DFT results

Within r²SCAN with spin–orbit coupling, I$_{2}$PdTe in #2 (remark: The undoped crystal's own electrons and holes change the coefficient by 10 μV/K or more up to 10¹⁸ per cm³ at 300 K, up to 10²⁰ at 600 K and up to 10²⁰ at 900 K, and the second set's often at heavier doping and lower temperature too. Those values, of which some even have their sign reversed, hang on the gap, and on giving electrons and holes the same relaxation time. r2SCAN usually makes a gap too narrow. HSE06 gives these bands a gap of 0.49 eV) is found to have a S (undoped, highest-σ direction, 300 K) of -144 μV K⁻¹, a S (undoped, highest-σ direction, 600 K) of -70 μV K⁻¹, a S (undoped, highest-σ direction, 900 K) of -52 μV K⁻¹, an undoped Seebeck coefficient along the second-best conducting direction at 300 K of -184 μV K⁻¹, an undoped Seebeck coefficient along the second-best conducting direction at 600 K of -132 μV K⁻¹ and an undoped Seebeck coefficient along the second-best conducting direction at 900 K of -115 μV K⁻¹. Within r²SCAN with spin–orbit coupling, valence-band holes in BKMgO$_{3}$ in #198 (remark: The holes are so heavy that they may hop rather than move in bands, which the calculation assumes) is found to have a maximum power factor per unit relaxation time (PF/τ) at 300 K of 16 ×10¹⁰ W/(m K² s), a maximum power factor per unit relaxation time (PF/τ) at 600 K of 15 ×10¹⁰ W/(m K² s) and a maximum power factor per unit relaxation time (PF/τ) at 900 K of 14 ×10¹⁰ W/(m K² s).